Simulation summary

1. Ca2YCu3 in P4/mmm: PET-MAD-S 1.6 (machine-learned potential) C44 23.36 GPa, Hill-averaged Poisson ratio 0.278, speed of sound (longitudinal, polycrystalline) 4.225 km s⁻¹, isotropic aggregate V_S 2.343 km s⁻¹, Debye temperature Θ_D from the average sound velocity 278.9 K
2. orthorhombic Pb4CdTe5 in Immm: DFT (PBEsol) (remark: without LO-TO splitting) maximum zone-center phonon frequency (no LO-TO splitting) 117 1/cm
3. tetragonal MgZn5Y4Mn2 in I4mm: DFT (PBEsol) calculated density 5.810 g cm⁻³, mean nearest-neighbour distance 2.826 angstrom, length of lattice vector a 4.743 angstrom, lattice parameter c 20.75 angstrom, mean Mg–neighbor distance (12 nearest neighbors) 3.046 angstrom, mean Zn–neighbor distance (12 nearest neighbors) 3.043 angstrom
4. cubic ordered Sc0.75In0.25N in Pm-3m, at p = 5 GPa: HSE12s theoretical smallest valence-to-conduction band gap at the same k-point 1.943 eV
5. TiFeNiAl in F-43m, +1.5% biaxial strain in the (001) plane: WC net magnetization 0.12 μ_B/atom
6. MgLa2Y in P4mm: DFT (r2SCAN) cell volume per atom 32.8 Å³ per atom
7. trigonal YAu2AgGa2 in P-3m1: DFT (PBEsol) (remark: without LO-TO splitting) maximum zone-center phonon frequency (no LO-TO splitting) 188 1/cm
8. tetragonal MoRh2Cu in I4/mmm: DFT (PBEsol) electronic DOS in a window of about ±0.2 eV centered on the Fermi energy 0.571 states/eV per atom, mean Fermi velocity ⟨v_F⟩ 4.836 10⁵ m/s, VRH shear modulus G 110.7 GPa, modulus of elasticity (Hill average) 292.3 GPa, C11 353.5 GPa, C12 225.4 GPa
9. rhombohedral MgBi2ZrO6 in R-3: DFT-LDA (remark: without LO-TO splitting) maximum zone-center phonon frequency (no LO-TO splitting) 697 1/cm
10. cubic CsRbSiH6 in F-43m: hybrid DFT (HSE06) theoretical electronic band gap 3.29 eV
11. hexagonal CaNi3Al2 in P6/mmm, at p = 4 GPa: DFT (r2SCAN) wavenumber of the lowest-lying optical phonon at the Brillouin zone centre (negative if imaginary) 25.77 1/cm
12. monoclinic InB3N4 in Cm, +0.5% isotropic strain within the (001) plane: DFT (r2SCAN) longest N bond length in the first coordination shell 1.610 angstrom, ε_zz (z normal to the (001) plane) -0.385 %
13. rhombohedral Sc3GaO6 in R-3: DFT (r2SCAN) static dielectric constant κ 13.9
14. RbZnGaBr6 in P312: vdW-DF3-opt2 C33 17.73 GPa, C44 8.19 GPa, Hill-averaged Poisson ratio 0.329, speed of sound (longitudinal, polycrystalline) 2.671 km s⁻¹, isotropic aggregate V_S 1.349 km s⁻¹, Debye temperature Θ_D from the average sound velocity 141.3 K
15. rhombohedral MgMn6Se5Te2 in R3m, cell parameters taken from MgZn6Se5Te2: DFT (r2SCAN) electronic DOS in a window of about ±0.4 eV centered on the Fermi energy 0.179 states/eV per atom, spin polarisation near the Fermi level -79.79 %, largest local spin magnetic moment μ_spin 4.484 μB
16. CaPdGa2Pb in I4mm: hybrid DFT (HSE06) wavenumber of the lowest-lying optical phonon at the Brillouin zone centre (negative if imaginary) 62.48 1/cm